Calculated properties

Cl/Si(100)-(2×1) (two Cl per dimer, one on each atom), one impact of a neutral 5 eV F atom, normal incidence, b = 1.91 Å and 0.14 Å to Si atoms at 1.2 Å and 2.5 Å below the top respectively, Ts = 0 K
functional: RPBE on r²SCAN geometries
remark: not checked against measurements; one trajectory, not a mean
lasting energy change (of the relaxed slab holding the F and whatever left it, at rest, over the untouched slab and the free projectile): -1.87 eV

Te-doped AlSb (F-43m, 5.4×10²⁰ cm⁻³, 3.12% of Sb sites substituted), periodic doping, neutral charge state, lattice vectors held at pristine r2SCAN+rVV10 values, SOC off
functional: LAK on r²SCAN geometries
remark: not checked against measurements; the sampled k-points may miss some valleys
Fermi level above the conduction band edge (undoped host with as many electrons in jellium): 0.173 eV

gaseous Al(dmap)Cl2, dmap: 1-dimethylamino-2-propoxide
functional: ωB97X-D3(BJ)
dipole moment: 6.96 D

the aqueous cleavage of the Si-O bond of Si(NH2)2(OH)-OSiH3 (a cluster model of silicon oxynitride) by water, 3 further explicit waters, in pure water, a second alternative to the lowest path found, associative path
functional: ωB97M-V/C-PCM//B3LYP-D4
remark: this method missed its lab check
Gibbs energy barrier at 25 °C (largest rise from the reactants or any minimum reached first): 71.0 kJ/mol

α-quartz SiO2 (space group P3221, #154), O vacancy defect complexed with C substituting for Si, N↑ − N↓ equivalent to 1 μB at q = +1 and 0 μB at q = 0, higher-lying local minimum at q = +1
functional: DFT-HSE06
remark: one charge is never the lowest (negative U); other motions may carry the capture; one vibration describes it poorly; such barriers missed their lab check, and real ones can be far lower
Marcus capture barrier (electron capture at charge +1): 0.16 eV

thermal ALD of RhAl on Al/Rh-terminated RhAl(110) from [RhCl(CO)2]2, then Al(CH3)3, doses: 10 Pa for 2 s then 100 Pa for 10 s, with 5 s purges
functional: a mean-field microkinetic model on r²SCAN+rVV10//rev-vdW-DF2 (worse than guessing on published processes)
remark: this model missed its lab check; growth from the precursor alone may be false; the model has no sink for the precursor's carbon, so any that stays limits growth; saturation is unsure, as dense layers rebuild the surface; unlimited, CVD-like growth from an endless supply of gas, with solid C favoured
net Al growth per cycle (400 °C): 18 atoms/nm²

Ru(EtCp)2 adsorbed on bare TiN(111), ending in Ti, associative (non-dissociative) adsorption at 0.68 nm⁻²
functional: rev-vdW-DF2
remark: partly dissociated, with a bond stretched by over 18%; at best metastable, as a reacted form is lower in r2SCAN+rVV10
shortest bond from adsorbate Ru to surface Ti: 2.25 Å

luzonite Ga0.75Al0.25As, Bi substituting for Ga, ordered alloy
functional: DD-RSH-CAM
emission width at 300 K (electron capture at charge +1): 0.20 eV